Calculated properties

- cubic BAs in F-43m, Mg on B's site: r2SCAN (remark: this charge state isn't settled) nearest-neighbour distance dNN of Mg (neighbour: As), charge 0 2.30 angstrom, off-centre displacement of the Mg atom at charge 0 0.04 angstrom
- In3AlAs4 in P-43m, point defect Mg_i, alloy with an ordered atomic arrangement: HSE06 nearest-neighbour distance dNN of Mg (neighbour: As), charge +2 2.59 angstrom
- alpha-As2Te3, point defect Mg_i: r²SCAN+rVV10 (remark: the guest may have taken a host atom's site) nearest-neighbour distance dNN of Mg (neighbour: As), charge 0 2.56 angstrom